compound & case & theory & remark & result \\
\hline
amorphous InGaZnO$_{4}$ & O atom (bonded to 2 Ga and 1 Zn; 3.39 Å from the defect) at an O vacancy holding two H (charge +2; as one H on metal and a hydroxyl; the missing O was bonded to 3 In and 1 Zn; nearest metals In at 2.0 Å, In at 2.3 Å, In at 2.4 Å, Zn at 2.4 Å and Zn at 3.0 Å) & LAK on r2SCAN geometries & such values missed their lab check; a learned potential made the glass & quadrupole coupling C_Q of ¹⁷O 4.31 MHz \\
monoclinic ZrO$_{2}$ with a ($\bar{1}$12) twin boundary & - & r2SCAN & from thin grains and few k-points, so it can be tenths of an eV off; the two grains' band edges are offset, which narrows the gap; a lower structure may exist; may depend on the cell's size & highest occupied level relative to the bulk valence band maximum 0.12 eV; lowest empty level relative to the bulk conduction band minimum 0.01 eV \\